First-principles data

Within r2SCAN, a neutral Hg vacancy in MgSn₂HgTe₄ (space group No. 10) (supercell of 32 atoms) is found to have a density of states within about 0.4 eV of the Fermi level of 0.265 states/eV per atom.
Within MS1, a neutral Cu interstitial defect in MgZrSi₂O₇ (space group No. 5) (supercell of 33 atoms) is found to have a net spin moment of the cell of 1 μB and a largest spin moment on one atom of 0.663 μB.
the L12-ordered CoPt₃(111) surface (film 4.4 angstroms in thickness) was studied in PBEsol+DMFT, where its largest lasting moment of a d shell in the paramagnet equals 1.851 μB and its largest instantaneous moment of a d shell equals 2.023 μB.
Substitutional Al on the Ge site in CuTiGe (space group No. 139) (1 in every 18 substituted) was studied in r2SCAN, where its density of states within about 0.4 eV of the Fermi level equals 0.424 states/eV per atom.
Within HSE06, the W₂Mo(101) surface (space group No. 139) (film 11.9 angstroms in thickness) is found to have a theoretical band gap of 0.00 eV.
the Nb₅Mo₃(110) surface (space group No. 123) (film 9.1 angstroms in thickness) was studied in HSE06, where its density of states within about 0.2 eV of the Fermi level equals 0.633 states/eV per atom.
Substitutional Ag on the Ni site in Hf₂TiNi₄Si₄ (space group No. 71) (1 in every 12 substituted) was studied in HSEsol, where its density of states within about 0.4 eV of the Fermi level equals 0.258 states/eV per atom.
A neutral Ge vacancy (site 1 of 2) in Si₄CGe₃ (space group No. 25) (32-atom supercell, referenced to the pure elements) was studied in r2SCAN+rVV10, where its formation energy equals 2.29 eV.
TaPtGe (space group No. 62) was studied in r2SCAN, where its density of states within about 0.4 eV of the Fermi level equals 0.481 states/eV per atom.
The (100) surface of Cu8Al3 (space group C2/m) (8.0 Å film) was studied in r2SCAN+D3(BJ) (remark: doubtful: it includes the strain energy of another functional's geometry), where its surface energy equals 2.37 J/m².
A neutral Ru vacancy (next to 6 Ru, 6 Sc and 2 Ti) in Sc5TiRu6 (space group Cmmm) (36-atom cell, from the pure elements) was studied in MACE-MPA-0 (machine-learned potential), where its formation energy equals 1.35 eV.
the BaMg₂Au(001) surface (space group No. 63) (film 16.8 angstroms in thickness) was studied in HSE06 (remark: doubtful: it includes the strain energy of another functional's geometry), where its surface energy equals 0.66 J/m².
the Sc₄FeAl₃(110) surface (space group No. 123) (film 11.3 angstroms in thickness) was studied in HSE06, where its density of states within about 0.2 eV of the Fermi level equals 0.485 states/eV per atom.
Within r2SCAN, the Mn₂Ga₅(100) surface (space group No. 127) (film 4.3 angstroms in thickness) (remark: doubtful) is found to have a work function of 4.39 eV.
ScZrIn (space group P63/mmc) was studied in HSE06 (remark: doubtful: the cells may differ in a second way, such as a distortion that only some of them made, so their differences needn't come from the stated change), where its density of states within about 0.2 eV of the Fermi level equals 1.127 states/eV per atom.
Cd substituting for Sn in ZnSnSb2 (space group I-42d) (1 in 8) was studied in SevenNet-l3i5 (machine-learned potential), where its substitution energy equals -0.03 eV.